Computed values

a Ga dangling bond (backed by three N) with added F near the interface of SiO2 on the polar faces of GaN, 0.6 Å into the GaN from interface 1, the Ga face, (0001), of GaN against SiO2 / r2SCAN (remark: one site in one model; the site was built around H, so may be tight; a lower structure may be missing; an unsure charge correction; not checked against measurements) / binding energy (positive if bound) relative to interstitial F 4.9 Å into the GaN (Fermi level at the VBM of GaN) 2.12 eV